crystal	system	theory	remark	result
HI* dissociation into H* and I* on PF₃-covered Rh(111) (PF₃ coverage 3.0 nm⁻²)	1.01 nm² surface supercell	harmonic transition-state theory on RPBE//rev-vdW-DF2	any barrier to entering the layer is left out; the saddle is mainly another motion than the bond's breaking	log10 of the reaction probability per collision from the gas (300 °C, if the layer doesn't block it) -1.8
SiH₂Cl₂(ads) → SiH₂Cl(ads) + Cl(ads) on WSi₂(112) (tetragonal, Si termination, O precoverage 12.9 nm⁻²)	1.24 nm² surface supercell	harmonic transition-state theory on optB88-vdW//rev-vdW-DF2	the same calculation in rev-vdW-DF2 missed its lab check on clean surfaces' barriers; the barrier may be too high, as the path starts above the reactants' lowest state; the surface itself rearranges; the layer rearranges into a higher form than its reference, and a lower one may exist; may include a further rebuilding of the surface	log10 of the reaction probability per collision from the gas (300 °C, if the layer doesn't block it) -22.6
chd* → cyclo[CH₂CHCHCHCHCH]* + H* over molybdenum (110) precovered with 1.8 CH₂CHCHCH₂ adsorbates per nm²	1.12 nm² cell, chd: 1,3-cyclohexadiene	harmonic transition-state theory on r2SCAN+rVV10//rev-vdW-DF2	the same calculation in rev-vdW-DF2 missed its lab check on clean surfaces' barriers; the layer has a lower arrangement that the search missed; any barrier to entering the layer is left out; may be too fast, as any rise to the separated fragments isn't counted	log10 of the reaction probability per collision from the gas (300 °C, if the layer doesn't block it) 0.0
reaction chd* → cyclo[CH2CHCHCHCHCH]* + H* on Ru(0001) precovered with 1.3 hfac per nm²	1.59 nm² cell, chd: 1,3-cyclohexadiene, hfac: hexafluoroacetylacetonate	harmonic transition-state theory on rev-vdW-DF2	this method missed its lab check on clean surfaces' barriers; any barrier to entering the layer is left out; may be too fast, as any rise to the separated fragments isn't counted	log10 of the reaction probability per collision from the gas (300 °C, if the layer doesn't block it) 0.0
chd* → cyclo[CH₂CHCHCHCHCH]* + H* over iridium (111) precovered with 5.8 CO adsorbates per nm²	1.03 nm² cell, chd: 1,3-cyclohexadiene	harmonic transition-state theory on optB88-vdW//rev-vdW-DF2	the same calculation in rev-vdW-DF2 missed its lab check on clean surfaces' barriers; the layer rearranges into a higher form than its reference, and a lower one may exist; any barrier to entering the layer is left out; may be too fast, as any rise to the separated fragments isn't counted	log10 of the reaction probability per collision from the gas (300 °C, if the layer doesn't block it) 0.0
the reaction Rh(CH2CHCH2)(CO)2* → Rh(CH2CCH2)(CO)2* + H* on Si-terminated MnP-type RhSi(011) (axes b < a < c) precovered with 12.6 Si per nm²	1.58 nm² cell	harmonic transition-state theory on rev-vdW-DF2	this method missed its lab check on clean surfaces' barriers; the barrier may be too high, as the path starts above the reactants' lowest state; the search may have missed a lower arrangement of the layer; may be too fast, as any rise to the separated fragments isn't counted	log10 of the reaction probability per collision from the gas (300 °C) -4.5
Cl elimination from adsorbed MoOCl₄ to adsorbed MoOCl₃ on Si-terminated Mo₃Si(110) already carrying 7.4 Cl/nm²	1.35 nm² surface supercell	harmonic transition-state theory on RPBE//rev-vdW-DF2	the layer rearranges into a higher form than its reference, and a lower one may exist; any barrier to entering the layer is left out; only an estimate, as no saddle converged; may be too fast, as any rise to the separated fragments isn't counted	log10 of the reaction probability per collision from the gas (300 °C, if the layer doesn't block it) -35.4
reaction Al(CH3)2Cl* → Al(CH3)Cl* + CH3* on Al-terminated θ-CuAl2(001) precovered with 3.8 (Cp) per nm²	1.83 nm² surface supercell	harmonic transition-state theory on RPBE//rev-vdW-DF2	the barrier may be far too high, as the path may not begin at the reactant's lowest pose; the layer rearranges into a higher form than its reference, and a lower one may exist; the search may have missed a lower arrangement of the layer; may be too fast, as any rise to the separated fragments isn't counted	log10 of the reaction probability per collision from the gas (300 °C, if the layer doesn't block it) -27.2